DFT results

Formula, Space group, System, Theory, Remark, Result
InAl4BAs6, P3m1, "Sn substituting for In, 1 in 4", TM, doubtful: it includes the strain energy of another functional's geometry, substitution energy E_sub 0.60 eV
Cu₂HgSiS₃Te, "Cm, no. 8", "Sb dopant on a Si site, on 1 of 4 sublattice sites", r2SCAN, -, substitution energy E_sub 1.86 eV
Nb₆MoCr, "I4/mmm, no. 139", "(1 0 0) surface plane, film thickness 6.8 Å", HSE06, -, magnetic moment per atom 0.16 μB per atom
Cs₂Li₄AsSb, "Pmm2, no. 25", "neutral O at an interstitial site, 32-site supercell, all Δμ = 0 relative to the elemental phases", r²SCAN+D3(BJ), doubtful: it includes the strain energy of another functional's geometry, E_form -2.62 eV
SrMgGe₃, "Cmcm, no. 63", "(1 1 0) surface plane, film thickness 8.5 Å", LDA, -, workfunction 3.16 eV
MgYAlGe₂, "P3m1, no. 156", "(11-20) surface plane, film thickness 4.2 Å", r²SCAN+SOC, -, E_vac − E_CBM 3.46 eV
NaCaYF6, P3, "neutral F vacancy (next to 1 Ca, 8 F, 1 Na and 2 Y), 27-atom cell", AM05, -, total spin moment ms of the cell 1 μB; largest local magnetic moment (spin contribution) 0.271 μB
Ru4Al5Ge, Cmmm, -, PET-OMat-S (machine-learned potential), -, ΔHf -0.61 eV/atom